DFT results

CsNi$_2$F$_6$ (space group I4$_1$/amd), neutral missing F atom, 36-site supercell by DFT (PBEsol) -> density of electronic states g(E) within roughly 0.4 eV on either side of the Fermi level 0.359 states/eV per atom, spin polarisation near the Fermi level 1.14 %, net spin magnetic moment per cell 13 μB, largest local spin magnetic moment μ$_{spin}$ 1.413 μB
Hf$_3$AlN (space group Cmcm), W replacing Hf (15-fold site), 1 out of 18 by r2SCAN meta-GGA -> density of electronic states g(E) within roughly 0.4 eV on either side of the Fermi level 0.428 states/eV per atom
CaPtP (space group P6$_3$/mmc), (11$\bar{2}$0) surface, 4.0-Å-thick slab by r2SCAN meta-GGA -> surface formation energy 1.18 J m⁻²
In$_2$Al$_3$P$_2$As$_3$ (space group C2), (100) surface, 9.1-Å-thick slab by r2SCAN+SOC (remark: doubtful: it includes the strain energy of another functional's geometry) -> surface formation energy 1.09 J m⁻²
VSn$_3$S$_8$ (space group R$\bar{3}$m), neutral S-on-Sn antisite defect, relative to the pure elements, supercell of 24 atoms by DFT (PBEsol) -> E$_{form}$ 2.04 eV
YRuIrB$_2$ (space group I$\bar{4}$m2), Ni replacing Ru, 1 out of 5 by r2SCAN meta-GGA -> substitution energy E$_{sub}$ 0.28 eV
Ca$_2$RhIr$_3$Sn$_4$ (space group P$\bar{4}$m2) by HSE06 hybrid DFT -> density of electronic states g(E) within roughly 0.4 eV on either side of the Fermi level 0.390 states/eV per atom
WMoSSe$_3$ (space group Pmc2$_1$), sheet, 2-layer slab by DFT-LDA (remark: doubtful) -> EA 4.47 eV
RuAlO$_4$ (space group P2$_1$/c), N replacing O (next to 2 Al and 1 Ru), 1 out of 24 by r2SCAN meta-GGA (remark: doubtful: the cells may be in different spin or electronic states, so their differences needn't come from the stated change) -> substitution energy E$_{sub}$ 3.18 eV
plutonium(III) hydride (space group P6$_3$/mmc), Hf replacing Pu, 1 out of 6 by DFT-LDA -> substitution energy E$_{sub}$ -0.55 eV
SrCu$_2$Se$_2$ (space group P$\bar{3}$m1), neutral missing Cu atom, relative to the pure elements, supercell of 45 atoms by DFT (PBEsol) -> E$_{form}$ -0.06 eV
lead tetroxide (space group Pbam), Ga replacing Pb (site 2 of 2), 1 out of 12 by DFT-LDA -> substitution energy E$_{sub}$ -0.12 eV
Zr$_{17}$ZnO$_{18}$ (space group R3) by vdW-DF3-opt2 -> density of electronic states g(E) within roughly 0.4 eV on either side of the Fermi level 0.245 states/eV per atom
Mg$_9$In$_2$Al (space group P4/mmm), Ga replacing Mg (site 1 of 4), 1 out of 36 by DFT (PBEsol) -> substitution energy E$_{sub}$ -0.14 eV
MgNiP (space group P6$_3$/mmc), S replacing P, 1 out of 8 by r2SCAN meta-GGA -> density of electronic states g(E) within roughly 0.4 eV on either side of the Fermi level 0.428 states/eV per atom
YCu4Zn2 (space group I4/mmm), (101) surface, 11.6 Å film by DFT (PBEsol) -> E$_{vac}$ − E$_F$ 4.65 eV
V2Co (space group I4/mcm) by SOGGA11 -> density of electronic states g(E) within roughly 0.4 eV on either side of the Fermi level 1.362 states/eV per atom
RbK₃Na₂As₂ (space group #156), (11-20) slab, 13.3-Å-thick slab by HSE06 hybrid DFT -> average nearest-neighbor distance ⟨d$_{NN}$⟩ 3.178 Å, film thickness (nucleus to nucleus) 12.10 Å, shortest interatomic distance 2.837 Å
HfPtNiZn (space group F$\bar{4}$3m), neutral Pt-on-Hf antisite defect, relative to the pure elements, supercell of 32 atoms by MACE-MPA-0 (machine-learned potential) -> E$_{form}$ 1.34 eV
Ta$_4$Mo$_3$ (space group C2/m), (100) surface, 5.1-Å-thick slab by r2SCAN+rVV10 -> density of electronic states g(E) within roughly 0.2 eV on either side of the Fermi level 0.966 states/eV per atom
Nb$_3$Co$_8$Al (space group Pmmm) by r2SCAN meta-GGA (remark: doubtful) -> volume per atom 12.2 Å³ per atom
In$_6$Ga$_6$As$_{11}$P (space group Amm2) by r2SCAN meta-GGA -> bulk modulus 60 GPa
rhombohedral barium titanium oxide, Ru replacing Ti, 1 out of 9 by r2SCAN meta-GGA -> net spin magnetic moment per cell 2 μB, largest local spin magnetic moment μ$_{spin}$ 1.228 μB
La$_2$ZnPtO$_6$ (space group C2/m), Ga replacing Zn, 1 out of 4 by r2SCAN meta-GGA -> a-axis lattice constant 9.806 Å, b lattice parameter 5.553 Å, lattice parameter c 5.705 Å, average distance from the impurity site to the 6 nearest atoms 1.984 Å, atomic volume change ΔΩ/Ω$_0$ 0.121 %